Computed values

crystal; symmetry; functional; formation energy per atom [eV per atom]
CaAl2C2; P-3m1; optPBE-vdW; -0.39